Computed values

## clean (110)-oriented RuAl surface, surface Ru atom (bonded to 6 Al and 4 Ru, and to Zn of the adsorbate; 0.1 Å above the adsorbate-free surface's top heavy atom; one of 2 alike) beside intact adsorbed ZnMe2, θ = 1.00 nm⁻²
PBEsol ΔSCF on r2SCAN+rVV10 geometries results
remark: its lab check passed, but had no case like this; at best metastable, as a reacted form is lower
core-level Ru 3d5/2 binding-energy shift (relative to the substrate's own line): 0.13 eV